| compound | symmetry | functional | result |
|---|---|---|---|
| Nb-W-Mo compound Nb3W2Mo2 | R-3m, no. 166 | PET-OMAD-S (machine-learned potential) | formation energy -0.07 eV per atom |
| Si2GeSSe5 | P3m1, no. 156 | HSE06 hybrid DFT | computed band gap 0.69 eV |